Computed values

Crystal  Symmetry  System  Method  Remark  Conduction band minimum below the vacuum level [eV]
VSe2H  R3m  sheet, 3 layers  r2SCAN+D3(BJ)  -  4.47
rhombohedral Gd1 Se2 Tl1  No. 166  (11$\bar{2}$0) face, 8.3 Å slab  r2SCAN meta-GGA  -  2.91
cubic potassium hexafluoroantimonate(V)  No. 225  (001) face, 13.6 Å slab  DFT-LDA  -  4.67
BaHOBr  Pnma  (010) surface, 4.3 Å film  HLE17  -  2.34
monoclinic Hg1 Pb2 S3  No. 12  (100) face, 18.0 Å slab  HISS+SOC  -  3.75
Cd1 K2 Si1 Te4  -  (100)-oriented slab, ~13 Å thick, indexed on the ordered crystal's axes, outermost Te replaced by S  HSE12s  -  3.25
monoclinic Hg1 Se2 Zn1  No. 8  (010) face, 8.3 Å slab  HISS  -  4.16
In3Ga3SeTe5  Cm  sheet, 1 layer  DFT-LDA  doubtful  3.82
monoclinic Br2 Cl1 Rb1  No. 8  (010) face, 10.2 Å slab  HSE06 hybrid DFT  -  3.98
hexagonal Ba3 C3 Ir1 N3  No. 176  (0001) face, 5.7 Å slab  HSE06 hybrid DFT  -  1.35
monoclinic Br6 Ca1 Pb2  No. 12  2D sheet, N = 2 layers  HSE06 hybrid DFT  -  3.41
Ge4 Mn1 Se5  -  (100)-oriented slab, approximately 9 Å thick  HSE06 hybrid DFT  -  3.15
Tl2ZrF6  P-3m1  (10-10) surface, 10.5 Å film  DFT (PBEsol)  -  2.16
rhombohedral cesium dibromoiodide  No. 166  (10$\bar{1}$0) face, 7.4 Å slab  r2SCAN meta-GGA  -  4.06
monoclinic Al1 O3 V1  No. 11  (100) face, 9.8 Å slab  PBEsol+U  not the ground state  3.99
BiSeBr  P63mc  sheet, 3 layers  PBEsol+D3(BJ)  doubtful  5.41